Computed values

PBEsol run on monoclinic Al5 Ga1 P2 Sb4 [Cm], under uniaxial strain of +4.5% in the [010] direction, other dimensions fixed finished: mean NN distance = 2.547 angstrom, shortest Al–neighbor distance in the first coordination shell = 2.469 angstrom, longest Al bond length in the first coordination shell = 2.710 angstrom
PBE run on CoNi4Si10 [C2/m], +3% uniaxial strain along [010], other dimensions held finished: mean NN distance = 2.344 angstrom, shortest Si–neighbor distance in the first coordination shell = 2.325 angstrom, longest Si bond length in the first coordination shell = 2.750 angstrom
PBEsol run on monoclinic Ge2 O6 Ti1 [C2], cell parameters taken from TiSi2O6 (remark: doubtful) finished: mean NN distance = 1.753 angstrom, average Ge-site bond length (4 nearest neighbors) = 1.752 angstrom
r2SCAN run on tetragonal Al1 Hf1 [P4/mmm], cell parameters taken from TiAl finished: mean NN distance = 2.815 angstrom, average Hf-site bond length (12 nearest neighbors) = 2.832 angstrom
PBE run on rhombohedral Al2 O3 [R-3c], cell parameters taken from Ga2O3 finished: mean NN distance = 1.971 angstrom, average Al-site bond length (6 nearest neighbors) = 2.027 angstrom
PBEsol run on cubic In2 O3 [Ia-3], cell parameters taken from Gd2O3 finished: mean NN distance = 2.257 angstrom, average In-site bond length (6 nearest neighbors) = 2.301 angstrom
r2SCAN run on trigonal Al2 B1 P3 [P3m1], cell parameters taken from Ga2BP3 finished: mean NN distance = 2.163 angstrom, average Al-site bond length (4 nearest neighbors) = 2.300 angstrom
PBE run on cubic C1 V1 [Fm-3m], cell parameters taken from TaC finished: mean NN distance = 2.237 angstrom, average V-site bond length (6 nearest neighbors) = 2.237 angstrom
PBE run on rhombohedral Al4 N1 P3 [R3m], cell parameters taken from Ga4NP3 finished: mean NN distance = 2.215 angstrom, average distance from the Al site to its first coordination shell = 2.286 angstrom
PBEsol run on triclinic Na4 O5 Te1 [P-1], under biaxial strain of +3.6% in the (001) plane, other dimensions fixed finished: mean NN distance = 2.122 angstrom, shortest O–neighbor distance in the first coordination shell = 1.920 angstrom, longest O bond length in the first coordination shell = 2.095 angstrom
LDA run on Fe2Co2Pt [I4mm], on the lattice of Fe2Co2Ni finished: mean NN distance = 2.326 angstrom, average Pt-site bond length (12 nearest neighbors) = 2.488 angstrom
PBE run on ferroelectric LiNbO3 [R3c], under uniaxial strain of -1.5% in the [11-20] direction, other dimensions fixed finished: mean NN distance = 1.914 angstrom, shortest Li–neighbor distance in the first coordination shell = 2.042 angstrom, longest Li bond length in the first coordination shell = 2.274 angstrom